Relaxed structures from a DFT study of Ge on Nb's site at the 1/2⟨111⟩ screw dislocation in Nb (Im-3m)

They can include metastable forms and reference structures, such as a clean host or a free molecule. Learned potentials proposed many of the starting structures, and made any amorphous part.

The defect in the dipole's cell (GeNb404), relaxed in PBEsol with the first 222 atoms held:
405
Lattice="20.0833 -20.8592 1.4861 20.0833 20.8592 -1.4861 0 0 8.5031" pbc="T T T"
Nb 20.99 17.399 -1.175
Nb 11.526 10.426 -0.655
Nb 15.645 8.146 -0.403
Nb 15.648 12.7 -0.422
Nb 23.69 12.772 -0.394
Nb 19.711 10.424 -0.332
Nb 19.703 15.042 -0.294
Nb 15.62 3.591 -0.241
Nb 6.013 5.881 -0.106
Nb 19.572 19.676 -0.13
Nb 15.473 -1.025 0.122
Nb 10.142 3.651 0.221
Nb 10.147 8.156 0.206
Nb 4.822 -1.022 0.353
Nb 26.31 12.783 0.428
Nb 14.277 5.873 0.534
Nb 14.278 10.423 0.451
Nb 11.457 -8.085 0.644
Nb 11.462 -3.385 0.558
Nb 18.362 8.129 0.621
Nb 18.365 12.718 0.604
Nb 22.359 15.099 0.624
Nb 8.775 1.329 0.714
Nb 4.669 3.598 0.686
Nb 18.322 17.317 0.713
Nb 7.535 -5.726 0.917
Nb 14.212 1.311 0.86
Nb 8.76 5.883 1.038
Nb 18.024 -5.757 1.225
Nb 3.562 -3.392 1.203
Nb 7.447 -1.036 1.178
Nb 18.022 -15.104 1.255
Nb 22.016 -12.722 1.275
Nb 18.009 -10.43 1.293
Nb 14.088 -3.372 1.294
Nb 12.903 8.155 1.34
Nb 26.103 -10.428 1.428
Nb 14.072 -8.076 1.438
Nb 3.401 1.272 1.47
Nb 12.898 3.611 1.486
Nb 17.011 10.423 1.508
Nb 24.991 15.132 1.475
Nb 17.003 5.857 1.586
Nb 21.047 12.747 1.558
Nb 17.01 14.989 1.551
Nb 10.148 -5.739 1.67
Nb 10.145 -1.034 1.655
Nb 20.99 17.399 1.659
Nb 7.389 3.617 1.793
Nb 20.809 -19.681 2.008
Nb 6.207 -3.37 2.03
Nb 16.736 -3.391 2.119
Nb 12.847 -1.041 2.131
Nb 20.678 -15.047 2.173
Nb 20.67 -10.429 2.211
Nb 11.53 5.879 2.225
Nb 11.526 10.426 2.18
Nb 16.691 -12.777 2.273
Nb 24.733 -12.705 2.3
Nb 16.692 -8.084 2.259
Nb 2.158 -1.094 2.29
Nb 12.761 -5.727 2.421
Nb 6.077 1.315 2.434
Nb 15.645 8.146 2.431
Nb 15.648 12.7 2.413
Nb 23.69 12.772 2.44
Nb 28.855 -10.43 2.534
Nb 19.711 10.424 2.502
Nb 19.703 15.042 2.541
Nb 11.511 1.324 2.578
Nb 15.62 3.591 2.593
Nb 8.84 -8.084 2.707
Nb 6.013 5.881 2.729
Nb 19.572 19.676 2.705
Nb 8.831 -3.384 2.768
Nb 15.473 -1.025 2.956
Nb 10.147 8.156 3.04
Nb 19.392 -17.403 3.054
Nb 19.336 -8.107 3.14
Nb 10.142 3.651 3.055
Nb 23.371 -14.994 3.162
Nb 19.334 -12.752 3.156
Nb 23.37 -10.428 3.205
Nb 15.388 -5.726 3.211
Nb 4.822 -1.022 3.187
Nb 15.38 -10.431 3.275
Nb 14.278 10.423 3.285
Nb 26.31 12.783 3.262
Nb 27.473 -12.699 3.39
Nb 11.462 -3.385 3.392
Nb 14.277 5.873 3.369
Nb 18.365 12.718 3.439
Nb 11.457 -8.085 3.478
Nb 8.775 1.329 3.548
Nb 4.669 3.598 3.52
Nb 18.362 8.129 3.456
Nb 22.359 15.099 3.459
Nb 18.322 17.317 3.547
Nb 14.212 1.311 3.694
Nb 7.535 -5.726 3.752
Nb 8.76 5.883 3.872
Nb 22.059 -17.322 4
Nb 3.562 -3.392 4.038
Nb 7.447 -1.036 4.012
Nb 18.022 -15.104 4.089
Nb 22.016 -12.722 4.109
Nb 18.009 -10.43 4.128
Nb 18.024 -5.757 4.059
Nb 14.088 -3.372 4.128
Nb 12.903 8.155 4.175
Nb 26.103 -10.428 4.262
Nb 14.072 -8.076 4.272
Nb 3.401 1.272 4.305
Nb 12.898 3.611 4.321
Nb 17.011 10.423 4.342
Nb 24.991 15.132 4.309
Nb 17.003 5.857 4.421
Nb 21.047 12.747 4.392
Nb 17.01 14.989 4.386
Nb 10.148 -5.739 4.504
Nb 10.145 -1.034 4.489
Nb 20.99 17.399 4.494
Nb 7.389 3.617 4.627
Nb 20.809 -19.681 4.843
Nb 6.207 -3.37 4.864
Nb 20.678 -15.047 5.007
Nb 20.67 -10.429 5.046
Nb 16.736 -3.391 4.953
Nb 12.847 -1.041 4.966
Nb 11.526 10.426 5.014
Nb 16.691 -12.777 5.107
Nb 24.733 -12.705 5.135
Nb 16.692 -8.084 5.093
Nb 2.158 -1.094 5.124
Nb 11.53 5.879 5.059
Nb 15.648 12.7 5.247
Nb 12.761 -5.727 5.255
Nb 6.077 1.315 5.268
Nb 15.645 8.146 5.265
Nb 19.711 10.424 5.336
Nb 23.69 12.772 5.275
Nb 28.855 -10.43 5.368
Nb 11.511 1.324 5.412
Nb 15.62 3.591 5.428
Nb 19.703 15.042 5.375
Nb 8.84 -8.084 5.541
Nb 19.572 19.676 5.539
Nb 8.831 -3.384 5.602
Nb 6.013 5.881 5.563
Nb 15.473 -1.025 5.79
Nb 19.392 -17.404 5.888
Nb 10.142 3.651 5.89
Nb 10.147 8.156 5.874
Nb 23.371 -14.994 5.996
Nb 19.334 -12.752 5.99
Nb 23.37 -10.427 6.039
Nb 19.336 -8.107 5.975
Nb 15.388 -5.726 6.045
Nb 4.822 -1.022 6.022
Nb 15.38 -10.431 6.11
Nb 14.278 10.423 6.12
Nb 26.31 12.783 6.096
Nb 27.473 -12.699 6.225
Nb 11.462 -3.385 6.226
Nb 14.277 5.873 6.203
Nb 11.457 -8.085 6.313
Nb 18.362 8.129 6.29
Nb 18.365 12.718 6.273
Nb 22.359 15.099 6.293
Nb 8.775 1.329 6.382
Nb 4.669 3.598 6.355
Nb 18.322 17.317 6.382
Nb 14.212 1.311 6.529
Nb 7.535 -5.726 6.586
Nb 8.76 5.883 6.706
Nb 22.059 -17.322 6.834
Nb 7.447 -1.036 6.847
Nb 18.022 -15.104 6.923
Nb 22.016 -12.722 6.943
Nb 18.024 -5.757 6.894
Nb 3.562 -3.392 6.872
Nb 18.009 -10.43 6.962
Nb 14.088 -3.372 6.962
Nb 12.903 8.155 7.009
Nb 26.103 -10.428 7.097
Nb 14.072 -8.075 7.106
Nb 3.401 1.272 7.139
Nb 24.991 15.132 7.143
Nb 12.898 3.611 7.155
Nb 17.011 10.423 7.177
Nb 21.047 12.747 7.226
Nb 17.01 14.989 7.22
Nb 10.148 -5.739 7.339
Nb 10.145 -1.034 7.324
Nb 17.003 5.857 7.255
Nb 7.389 3.617 7.461
Nb 20.809 -19.681 7.677
Nb 6.207 -3.37 7.699
Nb 20.678 -15.047 7.841
Nb 16.736 -3.391 7.787
Nb 12.847 -1.041 7.8
Nb 16.691 -12.777 7.942
Nb 20.67 -10.429 7.88
Nb 16.692 -8.084 7.927
Nb 11.53 5.879 7.894
Nb 24.733 -12.705 7.969
Nb 2.158 -1.094 7.958
Nb 12.761 -5.727 8.089
Nb 6.077 1.315 8.103
Nb 28.855 -10.43 8.202
Nb 11.511 1.324 8.247
Nb 8.84 -8.084 8.375
Nb 8.831 -3.384 8.437
Nb 19.392 -17.403 8.723
Nb 23.371 -14.994 8.831
Nb 19.334 -12.752 8.824
Nb 19.336 -8.107 8.809
Nb 15.38 -10.431 8.944
Nb 23.37 -10.427 8.874
Nb 15.388 -5.726 8.88
Nb 27.473 -12.699 9.059
Nb 22.059 -17.322 9.669
Nb 27.621 10.422 -0.59
Nb 23.687 8.089 -0.384
Nb 19.691 5.812 -0.263
Nb 23.611 3.407 -0.242
Nb 34.163 3.36 -0.165
Nb 19.56 1.174 -0.064
Nb 30.165 1.014 0.108
Nb 30.195 5.682 0.188
Nb 27.499 -3.577 0.426
Nb 36.982 -1.273 0.405
Nb 26.311 8.073 0.447
Nb 26.214 3.417 0.603
Nb 22.374 10.428 0.588
Nb 32.932 1.022 0.69
Nb 36.817 3.39 0.671
Nb 22.345 5.76 0.654
Nb 18.309 3.532 0.764
Nb 31.619 -5.889 0.854
Nb 22.241 1.091 0.854
Nb 32.822 5.701 0.948
Nb 18.136 -1.1 1.014
Nb 22.08 -3.526 1.117
Nb 26.217 -1.274 1.068
Nb 35.72 -3.604 1.192
Nb 31.616 -1.304 1.159
Nb 28.922 8.056 1.229
Nb 22.024 -8.128 1.262
Nb 28.863 3.299 1.268
Nb 12.906 12.694 1.322
Nb 14.062 -12.796 1.446
Nb 26.105 -5.852 1.354
Nb 25.007 10.426 1.439
Nb 35.557 1.022 1.516
Nb 24.972 5.757 1.523
Nb 21.042 8.106 1.572
Nb 10.15 -10.441 1.678
Nb 30.229 -8.162 1.678
Nb 30.262 -3.666 1.671
Nb 24.91 1.053 1.737
Nb 20.975 3.454 1.701
Nb 16.889 1.266 1.821
Nb 20.814 -1.186 1.938
Nb 31.518 3.354 1.907
Nb 34.368 -5.886 1.987
Nb 31.532 8.058 1.997
Nb 20.691 -5.81 2.144
Nb 24.771 -3.572 2.144
Nb 27.622 10.423 2.245
Nb 24.739 -8.14 2.287
Nb 28.95 -1.425 2.286
Nb 34.318 -1.323 2.274
Nb 27.61 5.68 2.286
Nb 38.225 1.092 2.42
Nb 12.761 -10.44 2.468
Nb 28.849 -5.884 2.505
Nb 27.578 0.979 2.518
Nb 23.69 8.082 2.458
Nb 23.64 3.39 2.597
Nb 19.693 5.81 2.573
Nb 34.17 3.364 2.668
Nb 19.57 1.171 2.763
Nb 33.005 -3.63 2.924
Nb 23.517 -1.246 2.879
Nb 19.402 -3.461 3.007
Nb 30.274 1.004 2.952
Nb 30.215 5.702 3.026
Nb 23.387 -5.846 3.136
Nb 15.381 -15.141 3.232
Nb 36.991 -1.274 3.239
Nb 27.489 -3.608 3.267
Nb 26.318 8.071 3.284
Nb 27.475 -8.157 3.379
Nb 26.287 3.343 3.431
Nb 22.373 10.429 3.421
Nb 32.938 1.022 3.515
Nb 36.823 3.392 3.504
Nb 22.35 5.754 3.492
Nb 18.312 3.531 3.596
Nb 31.623 -5.898 3.691
Nb 22.24 1.086 3.689
Nb 18.141 -1.098 3.848
Nb 32.83 5.706 3.784
Nb 26.21 -1.275 3.895
Nb 35.716 -3.606 4.027
Nb 22.085 -3.522 3.955
Nb 31.652 -1.356 4.008
Nb 22.023 -8.129 4.098
Nb 28.904 3.325 4.117
Nb 28.92 8.056 4.062
Nb 26.109 -5.856 4.192
Nb 12.906 12.692 4.16
Nb 14.063 -12.797 4.279
Nb 35.569 1.021 4.346
Nb 24.994 5.726 4.339
Nb 25.007 10.426 4.274
Nb 21.045 8.107 4.407
Nb 10.15 -10.444 4.512
Nb 30.23 -8.164 4.514
Nb 30.25 -3.653 4.513
Nb 20.981 3.457 4.531
Nb 24.927 1.039 4.58
Nb 16.888 1.265 4.654
Nb 31.545 3.374 4.744
Nb 34.372 -5.896 4.822
Nb 20.816 -1.193 4.768
Nb 31.533 8.066 4.833
Nb 20.693 -5.808 4.979
Nb 24.783 -3.561 4.973
Nb 24.739 -8.137 5.126
Nb 28.913 -1.346 5.078
Nb 34.318 -1.327 5.112
Nb 27.61 5.687 5.136
Nb 27.622 10.421 5.077
Nb 12.762 -10.438 5.302
Nb 28.85 -5.878 5.339
Nb 38.223 1.091 5.258
Nb 23.693 8.082 5.291
Nb 23.638 3.389 5.421
Nb 19.693 5.812 5.405
Nb 27.603 1.025 5.49
Nb 34.175 3.367 5.502
Nb 19.568 1.175 5.596
Nb 23.523 -1.243 5.73
Nb 30.362 1.009 5.744
Nb 33.003 -3.633 5.763
Nb 19.4 -3.462 5.839
Nb 30.219 5.718 5.856
Nb 23.394 -5.84 5.972
Nb 15.387 -15.136 6.068
Nb 27.492 -3.572 6.103
Nb 36.981 -1.276 6.075
Nb 26.311 8.069 6.115
Nb 27.477 -8.149 6.214
Nb 26.266 3.355 6.272
Nb 36.819 3.393 6.341
Nb 22.35 5.762 6.322
Nb 22.374 10.428 6.255
Nb 32.955 1.018 6.356
Nb 18.311 3.533 6.432
Nb 31.618 -5.887 6.521
Nb 22.199 1.091 6.504
Nb 32.827 5.708 6.622
Nb 26.211 -1.22 6.742
Nb 18.142 -1.098 6.683
Nb 22.086 -3.525 6.789
Nb 22.025 -8.127 6.931
Nb 35.718 -3.609 6.863
Nb 31.591 -1.351 6.859
Nb 28.909 3.319 6.945
Nb 28.922 8.062 6.9
Nb 26.111 -5.844 7.028
Nb 12.907 12.691 6.993
Nb 14.064 -12.795 7.116
Nb 25.006 10.431 7.107
Nb 35.56 1.021 7.183
Nb 24.989 5.721 7.175
Nb 21.042 8.108 7.24
Nb 10.15 -10.441 7.348
Nb 30.231 -8.159 7.348
Nb 30.248 -3.647 7.338
Nb 24.823 1.069 7.403
Nb 20.973 3.46 7.369
Nb 16.89 1.265 7.488
Nb 20.81 -1.186 7.606
Nb 31.528 3.352 7.582
Nb 34.367 -5.889 7.656
Nb 31.531 8.062 7.671
Nb 20.692 -5.808 7.813
Nb 24.788 -3.53 7.811
Nb 28.846 -1.253 7.921
Nb 34.306 -1.324 7.948
Nb 24.739 -8.138 7.958
Nb 27.594 5.707 7.965
Nb 12.762 -10.438 8.136
Nb 38.226 1.091 8.091
Nb 28.849 -5.868 8.172
Ge 27.395 1.119 8.257
Nb 32.997 -3.621 8.592
Nb 23.49 -1.239 8.555
Nb 19.4 -3.46 8.674
Nb 23.389 -5.842 8.8
Nb 15.384 -15.137 8.903
Nb 27.475 -8.153 9.046

The defect in the dipole's cell (GeNb404), relaxed in PBEsol with the first 222 atoms held:
405
Lattice="20.0833 -20.8592 1.4861 20.0833 20.8592 -1.4861 0 0 8.5031" pbc="T T T"
Nb 20.99 17.399 -1.175
Nb 27.617 10.427 -0.593
Nb 15.645 8.146 -0.403
Nb 23.69 12.772 -0.394
Nb 19.699 5.807 -0.261
Nb 19.711 10.424 -0.332
Nb 19.703 15.042 -0.294
Nb 15.62 3.591 -0.241
Nb 6.013 5.881 -0.106
Nb 15.473 -1.025 0.122
Nb 10.142 3.651 0.221
Nb 10.147 8.156 0.206
Nb 4.822 -1.022 0.353
Nb 26.31 12.783 0.428
Nb 14.277 5.873 0.534
Nb 11.457 -8.085 0.644
Nb 11.462 -3.385 0.558
Nb 18.362 8.129 0.621
Nb 22.372 10.425 0.586
Nb 18.365 12.718 0.604
Nb 22.359 15.099 0.624
Nb 8.775 1.329 0.714
Nb 4.669 3.598 0.686
Nb 18.316 3.533 0.764
Nb 7.535 -5.726 0.917
Nb 14.212 1.311 0.86
Nb 8.76 5.883 1.038
Nb 18.024 -5.757 1.225
Nb 3.562 -3.392 1.203
Nb 7.447 -1.036 1.178
Nb 18.022 -15.104 1.255
Nb 22.016 -12.722 1.275
Nb 18.009 -10.43 1.293
Nb 14.088 -3.372 1.294
Nb 12.903 8.155 1.34
Nb 14.072 -8.076 1.438
Nb 25.001 10.426 1.438
Nb 3.401 1.272 1.47
Nb 12.898 3.611 1.486
Nb 17.011 10.423 1.508
Nb 24.991 15.132 1.475
Nb 17.003 5.857 1.586
Nb 21.045 8.102 1.573
Nb 21.047 12.747 1.558
Nb 10.149 -10.432 1.682
Nb 10.148 -5.739 1.67
Nb 10.145 -1.034 1.655
Nb 20.99 17.399 1.659
Nb 16.892 1.268 1.823
Nb 7.389 3.617 1.793
Nb 20.809 -19.681 2.008
Nb 6.207 -3.37 2.03
Nb 16.736 -3.391 2.119
Nb 12.847 -1.041 2.131
Nb 20.678 -15.047 2.173
Nb 20.67 -10.429 2.211
Nb 11.53 5.879 2.225
Nb 27.617 10.427 2.242
Nb 16.691 -12.777 2.273
Nb 24.733 -12.705 2.3
Nb 16.692 -8.084 2.259
Nb 2.158 -1.094 2.29
Nb 12.761 -5.727 2.421
Nb 6.077 1.315 2.434
Nb 15.645 8.146 2.431
Nb 23.69 12.772 2.44
Nb 12.764 -10.432 2.472
Nb 19.711 10.424 2.502
Nb 19.703 15.042 2.541
Nb 11.511 1.324 2.578
Nb 15.62 3.591 2.593
Nb 19.699 5.807 2.573
Nb 8.84 -8.084 2.707
Nb 6.013 5.881 2.729
Nb 8.831 -3.384 2.768
Nb 15.473 -1.025 2.956
Nb 10.147 8.156 3.04
Nb 19.392 -17.403 3.054
Nb 19.336 -8.107 3.14
Nb 10.142 3.651 3.055
Nb 23.371 -14.994 3.162
Nb 19.334 -12.752 3.156
Nb 15.388 -5.726 3.211
Nb 4.822 -1.022 3.187
Nb 15.38 -10.431 3.275
Nb 26.31 12.783 3.262
Nb 27.473 -12.699 3.39
Nb 11.462 -3.385 3.392
Nb 14.277 5.873 3.369
Nb 22.372 10.425 3.42
Nb 18.365 12.718 3.439
Nb 11.457 -8.085 3.478
Nb 8.775 1.329 3.548
Nb 4.669 3.598 3.52
Nb 18.362 8.129 3.456
Nb 22.359 15.099 3.459
Nb 18.316 3.533 3.599
Nb 14.212 1.311 3.694
Nb 7.535 -5.726 3.752
Nb 8.76 5.883 3.872
Nb 22.059 -17.322 4
Nb 3.562 -3.392 4.038
Nb 7.447 -1.036 4.012
Nb 18.022 -15.104 4.089
Nb 22.016 -12.722 4.109
Nb 18.009 -10.43 4.128
Nb 18.024 -5.757 4.059
Nb 14.088 -3.372 4.128
Nb 12.903 8.155 4.175
Nb 14.072 -8.076 4.272
Nb 3.401 1.272 4.305
Nb 12.898 3.611 4.321
Nb 17.011 10.423 4.342
Nb 25.001 10.426 4.272
Nb 24.991 15.132 4.309
Nb 17.003 5.857 4.421
Nb 21.044 8.102 4.407
Nb 21.047 12.747 4.392
Nb 10.149 -10.432 4.517
Nb 10.148 -5.739 4.504
Nb 10.145 -1.034 4.489
Nb 20.99 17.399 4.494
Nb 7.389 3.617 4.627
Nb 16.892 1.268 4.657
Nb 20.809 -19.681 4.843
Nb 6.207 -3.37 4.864
Nb 20.678 -15.047 5.007
Nb 20.67 -10.429 5.046
Nb 16.736 -3.391 4.953
Nb 12.847 -1.041 4.966
Nb 16.691 -12.777 5.107
Nb 24.733 -12.705 5.135
Nb 16.692 -8.084 5.093
Nb 2.158 -1.094 5.124
Nb 11.53 5.879 5.059
Nb 27.617 10.427 5.076
Nb 12.764 -10.432 5.306
Nb 12.761 -5.727 5.255
Nb 6.077 1.315 5.268
Nb 15.645 8.146 5.265
Nb 19.711 10.424 5.336
Nb 23.69 12.772 5.275
Nb 11.511 1.324 5.412
Nb 15.62 3.591 5.428
Nb 19.699 5.807 5.407
Nb 19.703 15.042 5.375
Nb 8.84 -8.084 5.541
Nb 8.831 -3.384 5.602
Nb 6.013 5.881 5.563
Nb 15.473 -1.025 5.79
Nb 19.392 -17.404 5.888
Nb 10.142 3.651 5.89
Nb 10.147 8.156 5.874
Nb 23.371 -14.994 5.996
Nb 19.334 -12.752 5.99
Nb 19.336 -8.107 5.975
Nb 15.388 -5.726 6.045
Nb 4.822 -1.022 6.022
Nb 15.38 -10.431 6.11
Nb 26.31 12.783 6.096
Nb 27.473 -12.699 6.225
Nb 11.462 -3.385 6.226
Nb 14.277 5.873 6.203
Nb 11.457 -8.085 6.313
Nb 18.362 8.129 6.29
Nb 22.372 10.425 6.254
Nb 18.365 12.718 6.273
Nb 22.359 15.099 6.293
Nb 8.775 1.329 6.382
Nb 18.316 3.533 6.433
Nb 4.669 3.598 6.355
Nb 14.212 1.311 6.529
Nb 7.535 -5.726 6.586
Nb 8.76 5.883 6.706
Nb 22.059 -17.322 6.834
Nb 7.447 -1.036 6.847
Nb 18.022 -15.104 6.923
Nb 22.016 -12.722 6.943
Nb 18.024 -5.757 6.894
Nb 3.562 -3.392 6.872
Nb 18.009 -10.43 6.962
Nb 14.088 -3.372 6.962
Nb 12.903 8.155 7.009
Nb 14.072 -8.075 7.106
Nb 3.401 1.272 7.139
Nb 25.001 10.426 7.107
Nb 24.991 15.132 7.143
Nb 12.898 3.611 7.155
Nb 21.045 8.102 7.242
Nb 17.011 10.423 7.177
Nb 21.047 12.747 7.226
Nb 10.148 -5.739 7.339
Nb 10.145 -1.034 7.324
Nb 17.003 5.857 7.255
Nb 10.149 -10.432 7.351
Nb 16.892 1.268 7.491
Nb 7.389 3.617 7.461
Nb 20.809 -19.681 7.677
Nb 6.207 -3.37 7.699
Nb 20.678 -15.047 7.841
Nb 16.736 -3.391 7.787
Nb 12.847 -1.041 7.8
Nb 16.691 -12.777 7.942
Nb 20.67 -10.429 7.88
Nb 16.692 -8.084 7.927
Nb 11.53 5.879 7.894
Nb 24.733 -12.705 7.969
Nb 2.158 -1.094 7.958
Nb 12.764 -10.432 8.14
Nb 12.761 -5.727 8.089
Nb 6.077 1.315 8.103
Nb 11.511 1.324 8.247
Nb 8.84 -8.084 8.375
Nb 8.831 -3.384 8.437
Nb 19.392 -17.403 8.723
Nb 23.371 -14.994 8.831
Nb 19.334 -12.752 8.824
Nb 19.336 -8.107 8.809
Nb 15.38 -10.431 8.944
Nb 15.388 -5.726 8.88
Nb 27.473 -12.699 9.059
Nb 22.059 -17.322 9.669
Nb 11.533 10.417 -0.638
Nb 23.684 8.085 -0.393
Nb 15.655 12.699 -0.412
Nb 34.168 3.348 -0.176
Nb 19.58 1.171 -0.073
Nb 19.566 19.676 -0.123
Nb 30.21 0.949 0.052
Nb 30.226 5.726 0.163
Nb 36.96 -1.27 0.416
Nb 26.306 8.081 0.424
Nb 27.5 -3.697 0.55
Nb 26.285 3.392 0.503
Nb 14.284 10.42 0.459
Nb 27.483 -8.171 0.584
Nb 22.353 5.756 0.637
Nb 32.868 1.008 0.672
Nb 36.814 3.381 0.668
Nb 18.313 17.323 0.719
Nb 22.269 1.076 0.842
Nb 31.625 -5.899 0.899
Nb 32.844 5.704 0.933
Nb 18.146 -1.094 1.016
Nb 22.083 -3.53 1.138
Nb 26.259 -1.317 1.094
Nb 35.695 -3.595 1.212
Nb 31.536 -1.336 1.245
Nb 28.908 3.363 1.186
Nb 28.924 8.08 1.212
Nb 22.02 -8.125 1.273
Nb 12.916 12.693 1.347
Nb 14.072 -12.792 1.442
Nb 26.104 -10.429 1.444
Nb 26.095 -5.907 1.435
Nb 35.537 1.008 1.518
Nb 24.986 5.739 1.463
Nb 17.007 14.998 1.56
Nb 30.245 -8.174 1.716
Nb 24.908 1.028 1.702
Nb 20.994 3.447 1.692
Nb 30.233 -3.661 1.775
Nb 20.827 -1.189 1.942
Nb 31.534 3.373 1.871
Nb 34.368 -5.888 2.005
Nb 31.541 8.07 1.992
Nb 20.686 -5.806 2.156
Nb 24.801 -3.57 2.189
Nb 27.612 5.735 2.236
Nb 11.533 10.421 2.194
Nb 24.74 -8.139 2.319
Nb 34.281 -1.322 2.301
Nb 27.508 1.119 2.391
Nb 38.216 1.087 2.426
Nb 23.685 8.083 2.442
Nb 15.653 12.704 2.42
Nb 28.851 -1.321 2.492
Nb 28.857 -10.436 2.555
Nb 28.868 -5.891 2.58
Nb 23.644 3.396 2.555
Nb 34.171 3.347 2.655
Nb 19.569 19.676 2.712
Nb 19.577 1.172 2.76
Nb 23.508 -1.266 2.898
Nb 30.243 1.06 2.882
Nb 32.971 -3.612 2.959
Nb 19.396 -3.456 3.009
Nb 30.227 5.733 2.993
Nb 15.39 -15.146 3.226
Nb 23.369 -10.422 3.216
Nb 23.383 -5.835 3.168
Nb 36.968 -1.27 3.253
Nb 26.307 8.083 3.258
Nb 14.285 10.419 3.291
Nb 27.486 -8.159 3.423
Nb 27.519 -3.604 3.376
Nb 26.273 3.405 3.353
Nb 32.902 1.009 3.505
Nb 36.82 3.383 3.502
Nb 22.35 5.755 3.473
Nb 18.314 17.324 3.556
Nb 31.631 -5.89 3.739
Nb 22.255 1.078 3.682
Nb 32.849 5.711 3.771
Nb 26.224 -1.292 3.947
Nb 18.143 -1.094 3.851
Nb 35.696 -3.593 4.048
Nb 22.08 -3.53 3.972
Nb 28.914 3.415 4.034
Nb 28.927 8.082 4.047
Nb 22.02 -8.123 4.109
Nb 31.561 -1.321 4.066
Nb 12.913 12.692 4.179
Nb 14.07 -12.794 4.274
Nb 26.102 -10.424 4.279
Nb 26.116 -5.862 4.25
Nb 24.989 5.735 4.296
Nb 35.547 1.013 4.354
Nb 17.009 14.997 4.392
Nb 30.241 -8.169 4.546
Nb 24.905 1.042 4.541
Nb 20.988 3.448 4.528
Nb 30.245 -3.621 4.617
Nb 31.555 3.387 4.709
Nb 34.373 -5.879 4.837
Nb 20.821 -1.189 4.781
Nb 31.543 8.075 4.827
Nb 20.687 -5.804 4.989
Nb 24.798 -3.568 5.047
Nb 11.531 10.418 5.029
Nb 34.281 -1.319 5.126
Nb 27.619 5.74 5.081
Nb 24.736 -8.137 5.151
Nb 27.561 1.08 5.185
Nb 38.216 1.086 5.264
Nb 23.686 8.082 5.278
Nb 15.653 12.701 5.256
Nb 28.855 -10.435 5.387
Nb 28.873 -5.889 5.404
Nb 23.65 3.388 5.393
Nb 28.936 -1.32 5.496
Nb 34.178 3.355 5.493
Nb 19.566 19.677 5.547
Nb 19.577 1.172 5.598
Nb 23.505 -1.268 5.724
Nb 30.303 1.109 5.673
Nb 32.968 -3.608 5.815
Nb 19.396 -3.457 5.846
Nb 30.233 5.727 5.839
Nb 23.37 -10.421 6.048
Nb 23.388 -5.843 6.001
Nb 15.394 -15.143 6.06
Nb 36.963 -1.269 6.092
Nb 26.308 8.077 6.094
Nb 14.284 10.419 6.124
Nb 27.533 -3.641 6.218
Nb 26.295 3.39 6.192
Nb 27.481 -8.163 6.254
Nb 32.903 0.995 6.343
Nb 36.814 3.383 6.338
Nb 22.355 5.752 6.307
Nb 18.311 17.323 6.389
Nb 22.263 1.071 6.518
Nb 31.652 -5.932 6.553
Nb 32.852 5.717 6.605
Nb 18.145 -1.095 6.686
Nb 22.082 -3.532 6.808
Nb 26.251 -1.305 6.767
Nb 22.018 -8.127 6.941
Nb 35.694 -3.593 6.882
Nb 31.528 -1.344 6.919
Nb 28.92 3.364 6.884
Nb 28.929 8.081 6.882
Nb 12.918 12.682 7.023
Nb 14.071 -12.793 7.11
Nb 26.102 -10.429 7.11
Nb 26.121 -5.87 7.089
Nb 24.994 5.726 7.134
Nb 35.533 1.013 7.195
Nb 17.007 14.995 7.228
Nb 30.243 -8.181 7.385
Nb 30.265 -3.712 7.445
Nb 24.94 1.041 7.375
Nb 20.995 3.445 7.362
Nb 20.83 -1.191 7.619
Nb 31.545 3.372 7.561
Nb 34.373 -5.893 7.672
Nb 31.543 8.074 7.662
Nb 20.688 -5.808 7.824
Nb 24.793 -3.599 7.872
Nb 27.618 5.734 7.91
Nb 24.734 -8.15 7.977
Nb 34.244 -1.331 7.967
Nb 27.596 0.961 8.015
Nb 38.213 1.086 8.097
Nb 28.856 -10.439 8.222
Nb 28.872 -5.924 8.243
Ge 28.894 -1.516 8.248
Nb 23.654 3.388 8.223
Nb 32.977 -3.64 8.635
Nb 23.545 -1.279 8.56
Nb 19.398 -3.458 8.678
Nb 23.384 -5.849 8.837
Nb 15.391 -15.142 8.896
Nb 23.37 -10.422 8.885
